Simulation summary

1. IrRhCo2 (P2/m): r²SCAN (remark: doubtful) avg. Fermi velocity vF 3.386 10⁵ m/s
2. HfZrO4 (Cmmm), -3% biaxial strain in the (001) plane, other dimensions held: GGA-PBEsol calculated lowest direct band-gap energy E_dir 3.873 eV
3. vanadium tin sulfide VSn2S6 (P-3m1), [0001] axis strained uniaxially by +3%: rev-vdW-DF2 V/N 21.7 Å^3/atom
4. Sn2GeSeTe2 (P-3m1): GGA-PBE lowest ω_opt(Γ) (< 0 if imaginary) -57.68 cm^-1
5. tin zirconium titanium oxide SnZrTi2O8 (P-4m2): MACE-MPA-0 (machine-learned potential) formation enthalpy -2.77 eV/atom
6. CuPt-ordered Ga2AsSb: GGA-PBE formation enthalpy -0.22 eV/atom
7. Nb-Ir-Co-Al compound NbIrCoAl (P4mm): SevenNet-0 (machine-learned potential) bulk modulus B0 287 GPa
8. GaN (P63/mmc): GGA-PBE lowest ω_opt(Γ) (< 0 if imaginary) -48.30 cm^-1, mean high-frequency relative permittivity 9.464; vs lab value: GaN (hexagonal, P63mc): electronic permittivity = 5.35 (298 K)
9. Ga5InP6 (P3m1), on the lattice of Ga5InAs6: GGA-PBEsol hole effective mass (harmonic mean over directions) 0.145 m_0
10. GeSnO2 (P4mm): DFT-LDA electron effective mass m* 0.23 m_0
11. indium gallium nitride InGaN2 (P-4m2), +0.5% (001) biaxial strain: PET-OMAD-S (machine-learned potential) strain energy per atom 0.387 meV/atom, average in-plane stress (σxx + σyy)/2 (tensile > 0) 0.922 GPa
12. Sr2HfZrO6 (I4/m): GGA-PBE (remark: doubtful: it includes the strain energy of another functional's geometry) formation enthalpy -3.29 eV/atom
13. InGa5P5As (P3m1), [0001] axis strained uniaxially by -1%: revPBE V/N 22.8 Å^3/atom
14. magnesium zinc telluride MgZn5Te6 (R3): r²SCAN calculated lowest direct band-gap energy E_dir 1.917 eV
15. TiSi3C4 (Pmm2): GFN1-xTB (tight binding) lowest ω_opt(Γ) (< 0 if imaginary) -358.3 cm^-1
16. Ga4As2N3Sb3 (Cm): rSCAN (remark: doubtful) density of electronic states g(E) within roughly 0.4 eV on either side of the Fermi level 0.214 states/eV per atom